* orthorhombic PbHfO3 in Pnma, #62: r²SCAN formation energy from the elements -2.67 eV per atom
* monoclinic Sr2Al2S5 in C2/c, #15: HSE net spin moment 0.00 μ_B/atom
* orthorhombic RuTeSe in Pmn21, #31: DD-r2SCANH with spin-orbit coupling theoretical VBM–CBM gap 0.99 eV
* monoclinic Nb2Mo3O14 in Cm, #8: r2SCAN+rVV10 shear modulus G 52 GPa, tensile modulus 129 GPa